Ca2NiRhGe2 (P-4m2)
functional: r²SCAN
abs(CQ) for Ni: 11.6 MHz
Ni NQR frequency ν_NQR (highest line): 5.80 MHz
principal component of the electric field gradient at the rhodium site: -0.93 ×10²¹ V/m²
η of the EFG at Rh: 0.00
principal component of the electric field gradient at the germanium site: -0.97 ×10²¹ V/m²
η of the EFG at Ge: 0.95

Hf-V-Sn compound HfV6Sn6 (P6/mmm)
functional: r²SCAN
net spin moment with SOC: 0.74 μB per formula unit